PBEsol, at the ground state's structure run on Ca2SiO4 (space group Fddd) finished: estimated energy separation from the Ce³⁺ 5d state to the conduction band minimum = 0.50 eV
PBEsol, at the ground state's structure run on CaAlSiN3 (space group Cc) finished: estimated energy separation from the Ce³⁺ 5d state to the conduction band minimum = 0.94 eV
PBEsol, at the ground state's structure run on Ca2P2Se6 (space group P2_1/c) finished: estimated energy separation from the Ce³⁺ 5d state to the conduction band minimum = 0.58 eV
PBEsol ΔSCF estimate run on SrIBr (space group Pnma) finished: estimated energy separation from the Ce³⁺ 5d state to the conduction band minimum = 1.10 eV